First-principles data

r²SCAN+rVV10 predicts that a free-standing (011) film of 16 cation layers cut from polar orthorhombic (Pca21) HfO2 (polar axis c, bare, faces named by its polarization as cut) (remark: not checked against measurements; the film left that phase as it relaxed, and what it became depends on the search; the phase may yet survive in DFT; a lower form may have been missed) has an effective coordination number (ECoN) of cation layer 1 from the positive polar face of 5.7, an effective coordination number (ECoN) of cation layer 2 from the positive polar face of 6.5, an effective coordination number (ECoN) of cation layer 3 from the positive polar face of 6.3, an effective coordination number (ECoN) of cation layer 4 from the positive polar face of 6.4, an effective coordination number (ECoN) of cation layer 5 from the positive polar face of 6.3 and an effective coordination number (ECoN) of cation layer 6 from the positive polar face of 6.4.
r²SCAN+rVV10 predicts that a free-standing (011) film of 8 cation layers cut from polar orthorhombic (Pca21) ZrO2 (polar axis c, at +3% biaxial strain, bare, faces named by its polarization as cut) (remark: not checked against measurements; the film left that phase as it relaxed, and what it became depends on the search) has an effective coordination number (ECoN) of cation layer 1 from the positive polar face of 5.3, an effective coordination number (ECoN) of cation layer 2 from the positive polar face of 6.1, an effective coordination number (ECoN) of cation layer 3 from the positive polar face of 5.9, an effective coordination number (ECoN) of cation layer 4 from the positive polar face of 6.0, an effective coordination number (ECoN) of cation layer 5 from the positive polar face of 6.0 and an effective coordination number (ECoN) of cation layer 6 from the positive polar face of 5.9.
r²SCAN+rVV10 gives an isolated slab with 8 metal-atom layers built from bulk ferroelectric Pca21 Hf₀.₅Zr₀.₅O₂ in the (101) orientation (polarized along c, alternating planes of hafnium and zirconium, F⁻ attached to the positive face and fluorine substituted for oxygen on the negative face, 1 of each per 37 Å²) (remark: not checked against measurements) an effective coordination number (ECoN) of cation layer 1 from the positive polar face of 5.1, an effective coordination number (ECoN) of cation layer 2 from the positive polar face of 6.6, an effective coordination number (ECoN) of cation layer 3 from the positive polar face of 6.8, an effective coordination number (ECoN) of cation layer 4 from the positive polar face of 6.7, an effective coordination number (ECoN) of cation layer 5 from the positive polar face of 6.7 and an effective coordination number (ECoN) of cation layer 6 from the positive polar face of 6.8.